Formula  Symmetry  System  Theory  Remark  Result  experimental value
Tl<sub>3</sub>TeO<sub>3</sub>F<sub>3</sub>  #146  cadmium at the thallium position (Cd<sub>Tl</sub>) (next to 3 F and 3 O), 1 out of 9  r2SCAN meta-GGA  -  ΔE<sub>sub</sub> -0.16 eV  -
V<sub>2</sub>ZnO<sub>6</sub>  #5  tellurium at the vanadium position (Te<sub>V</sub>), 1 out of 8  DFT (PBEsol)  -  net magnetic moment of the simulation cell (spin only) 1 μB; largest single-site spin moment (m<sub>max</sub>) 0.134 μB  -
RbKAuSb  Amm2  Si substituting for Sb (10-fold site), 1 in 8  DFT (PBEsol)  -  computed maximum gap around the Fermi energy 0.501 eV; computed energy gap between occupied and unoccupied states 0.112 eV  -
RhClI<sub>2</sub>  -  selenium at the iodine position (Se<sub>I</sub>) in a sheet, 1 out of 16  r2SCAN meta-GGA  -  ΔE<sub>sub</sub> 0.65 eV  -
ZrGe3  -  (001) film, about 10 Å thick, with Sc for the outermost Zr  HISS  -  computed band gap E<sub>g</sub> 0.00 eV  -
Ta3WMn2  -  (101) film, about 12 Å thick ({310} on the underlying cubic axes), with Cr for the outermost Mn  r2SCAN meta-GGA  doubtful  work function 4.10 eV  -
Ni<sub>3</sub>Mn(100) slab  #139  8.8 Å thick film  HSE06 hybrid DFT  doubtful: it includes the strain energy of another functional's geometry  surface formation energy 1.81 J/m^2  -
NbTaPtS<sub>4</sub>Se<sub>2</sub>  #8  -  r²SCAN+D3(BJ)  -  volume 20.2 Å^3/atom  -
chalcopyrite GaAgS<sub>2</sub>  -  -  LAK  -  computed maximum gap around the Fermi energy 1.979 eV; computed energy gap between occupied and unoccupied states 1.979 eV  band gap = 2.7 eV (300 K, thermal gap)
OsKOCl<sub>4</sub>  #2  -  r²SCAN+D3(BJ)  -  DOS within ~0.4 eV of E<sub>F</sub> 0.439 states/eV per atom; spin polarisation near the Fermi level -53.57 %; largest single-site spin moment (m<sub>max</sub>) 0.665 μB  -
GaZr<sub>3</sub>Hf<sub>3</sub>Sb<sub>2</sub>(10-10) slab  #189  19.5 Å thick film  GAM  -  work function 3.56 eV  -
Ni<sub>5</sub>Si(10-10) slab  #189  3.7 Å thick film  r2SCAN meta-GGA  -  DOS within ~0.2 eV of E<sub>F</sub> 0.767 states/eV per atom; spin polarisation near the Fermi level -50.12 %; largest single-site spin moment (m<sub>max</sub>) 0.598 μB  -
CaBaGe  #62  -  r²SCAN+SOC  -  computed maximum gap around the Fermi energy 0.468 eV; computed energy gap between occupied and unoccupied states 0.468 eV  -
HfIn<sub>2</sub>MgO<sub>6</sub>  #146  neutral missing oxygen atom (v<sub>O</sub>) (site 1 of 2), supercell of 40 atoms  HSE06 hybrid DFT  -  computed maximum gap around the Fermi energy 2.959 eV; computed energy gap between occupied and unoccupied states 2.959 eV  -
Al<sub>2</sub>InP<sub>3</sub>  #9  -  DFT (PBEsol)  -  electron effective mass m* 0.33 mₑ  -
Sn<sub>2</sub>Ni<sub>4</sub>CaSr  #187  -  DFT (PBEsol)  -  DOS within ~0.4 eV of E<sub>F</sub> 0.635 states/eV per atom; arithmetic mean of the Voigt and Reuss shear moduli 33.05 GPa; polycrystalline Young's modulus (Hill) 85.30 GPa; stiffness matrix element C11 176.8 GPa; stiffness matrix element C12 82.73 GPa; stiffness matrix element C13 18.74 GPa  -
CdPb<sub>2</sub>S<sub>3</sub>  #44  -  rev-vdW-DF2  -  electron effective mass m* 0.23 mₑ  -
PtNi<sub>2</sub>F<sub>8</sub>(001) slab  #12  4.2 Å thick film  GAM  not the ground state  EA 6.10 eV  -
AlNb<sub>2</sub>C MAX phase  #194  tin at the aluminum position (Sn<sub>Al</sub>), 1 out of 8  DFT (PBEsol)  -  DOS within ~0.4 eV of E<sub>F</sub> 0.364 states/eV per atom  -
GaTiF<sub>6</sub>  #148  neutral copper at an interstitial site (Cu<sub>i</sub>), supercell of 32 atoms  r2SCAN meta-GGA  doubtful: the cells may differ in a second way, such as a distortion that only some of them made, so their differences needn't come from the stated change  DOS within ~0.4 eV of E<sub>F</sub> 0.167 states/eV per atom  -
InRhRuHf  #216  gallium at the indium position (Ga<sub>In</sub>), 1 out of 8  r2SCAN meta-GGA  -  ΔE<sub>sub</sub> -0.43 eV  -
Co5Si3  P63/mcm  -  r2SCAN meta-GGA  -  DOS within ~0.4 eV of E<sub>F</sub> 0.638 states/eV per atom; spin polarisation near the Fermi level -52.12 %; largest single-site spin moment (m<sub>max</sub>) 1.094 μB  -
W2RuNi  I4/mmm  (100) surface, 5.7 Å film  r²SCAN+rVV10  -  surface formation energy 3.77 J/m^2  -
PdPtSi<sub>2</sub>(010) slab  #26  6.0 Å thick film  r2SCAN meta-GGA  -  DOS within ~0.2 eV of E<sub>F</sub> 0.469 states/eV per atom  -
AuPd<sub>2</sub>  #139  gallium at the gold position (Ga<sub>Au</sub>), 1 out of 9  DFT-LDA  doubtful: it includes the strain energy of another functional's geometry  ΔE<sub>sub</sub> -1.58 eV  -
Al<sub>2</sub>MgO<sub>4</sub> spinel  -  -  GW (G0W0 from r²SCAN)  -  computed maximum gap around the Fermi energy 8.138 eV; computed energy gap between occupied and unoccupied states 8.138 eV  -
ordered Sn<sub>0.4</sub>Si<sub>0.2</sub>Ge<sub>0.4</sub>  #1  neutral missing silicon atom (v<sub>Si</sub>) (next to 3 Ge and 1 Sn), vs. pure elements, 30 atoms/cell  TM  doubtful: it includes the strain energy of another functional's geometry  defect formation energy 0.64 eV  -
L12 TiPt3  Pm-3m  -  HSE06 hybrid DFT  -  DOS within ~0.4 eV of E<sub>F</sub> 0.355 states/eV per atom  -
Na<sub>2</sub>CsF<sub>3</sub>  #71  bromine at the fluorine position (Br<sub>F</sub>) (6-fold site), 1 out of 15  r²SCANh  -  computed maximum gap around the Fermi energy 6.531 eV; computed energy gap between occupied and unoccupied states 6.531 eV  -
Sn<sub>2</sub>TaSe<sub>6</sub>  #12  -  r²SCAN+D3(BJ)  -  mean interlayer distance 6.237 Å  -
Sn<sub>2</sub>Sc<sub>2</sub>Mg  #127  -  WC  -  DOS within ~0.4 eV of E<sub>F</sub> 0.526 states/eV per atom  -
CaPSe3  P21/c  (100) surface, 11.3 Å film  r2SCAN meta-GGA  -  EA 3.34 eV  -